Calculated properties

1. Pt3Te2Se [R32]: r²SCAN (remark: doubtful: the cell and its end members may not have kept one structure) enthalpy of mixing ΔH_mix from the P63/mmc end members PtTe and PtSe 0.801 meV per atom